Computed values

Cu₂Al₃ intermetallic (space group P3̄m1) by PET-OMAD-S (machine-learned potential) => E_form -0.17 eV atom⁻¹
rock-salt lead selenide, neutral vacancy on the Se sublattice, 32-atom cell, Pb-rich by SevenNet-0 (machine-learned potential) => E_form 0.33 eV
GeNiPtSi (space group P2₁/m), (010)-oriented surface, 5.3 Å film by r2SCAN => density of states within about 0.2 eV of the Fermi energy 0.522 states/eV per atom
silicon carbide (space group P3m1), N incorporated on the C sublattice (site 1 of 5), 1 in 20 by PBE (remark: doubtful) => total spin magnetic moment of the cell 0.152 μB, maximum local spin moment 0.005 μB